AlCa<sub>4</sub>AsS<sub>4</sub> (space group P3m1) by r2SCAN → density 2.79 g/cm³, energy above competing phases 58 meV/atom, cohesive energy 4.70 eV/atom
lutetium indium nitride LuInN<sub>2</sub> (space group Pmc2<sub>1</sub>) by HSEsol → calculated least direct gap 2.57 eV, density 8.41 g/cm³, energy above competing phases 144 meV/atom
strontium iron vanadium oxide SrFeVO<sub>5</sub> (space group C2/c), transition: Néel by r2SCAN linear response, mean field → mean-field Néel temperature by linear response 791 K
Ba2MnTiO6 (space group R3m) by r2SCAN+U → largest atomic moment 2.61 μB, magnetisation 0.00 T, lead of parallel spins over the best other order -18 meV per magnetic atom
lithium titanium fluoride LiTiF<sub>4</sub> (space group I4<sub>1</sub>md), transition: Néel by r2SCAN linear response → Curie-Weiss temperature by linear response 48 K
V2Pt3 (space group I4/mmm) by r2SCAN+D4 → volume 14.2 Å³ per atom
Ca-Co-Zn compound CaCo<sub>2</sub>Zn<sub>3</sub> (space group P6/mmm) by r2SCAN → formation energy -0.06 eV per atom
CuCs<sub>2</sub>Br<sub>2</sub>Cl<sub>2</sub> (space group I4/mmm) by r2SCAN+rVV10 (remark: the magnetic order is undecided) → magnetic moment 0.14 μB per atom
K2Np3O10 (space group I4/mmm) by r2SCAN → largest atomic moment 1.00 μB, magnetisation 0.00 T, lead of parallel spins over the best other order -16.9 meV per magnetic atom
Na3TlCl4 (space group Pm-3m) by DD-RSH-CAM with spin-orbit coupling → calculated band gap 3.34 eV
Ta<sub>3</sub>C<sub>2</sub>N (space group P3m1) by r2SCAN → density 14.64 g/cm³, energy above competing phases 48 meV/atom, cohesive energy 8.18 eV/atom, states at Fermi level 0.19 per eV per atom
potassium silver nickel fluoride K<sub>2</sub>AgNiF<sub>6</sub> (space group P4/mbm) by r2SCAN+U → calculated least direct gap 0.35 eV
rubidium lanthanum antimonide Rb<sub>3</sub>LaSb<sub>2</sub> (space group Ibam) by r2SCAN+rVV10 → density 3.67 g/cm³, energy above competing phases 73 meV/atom, cohesive energy 2.83 eV/atom
Fe3P (space group I-4) by r2SCAN → density 7.25 g/cm³, energy above competing phases -25 meV/atom, cohesive energy 4.61 eV/atom, states at Fermi level 0.49 per eV per atom; vs expt.: density = 7.11 g/cm³ (Fe3P type)
tin iodide SnI<sub>3</sub> (space group R3) by r2SCAN+rVV10 → formation energy -0.41 eV per atom
potassium lead chloride KPb<sub>2</sub>Cl<sub>5</sub> (space group Cmmm) by r2SCAN+rVV10 → density 4.06 g/cm³, energy above competing phases 120 meV/atom, cohesive energy 3.26 eV/atom; vs expt.: KPb2Cl5 (monoclinic, P21/c): density = 4.63 g/cm³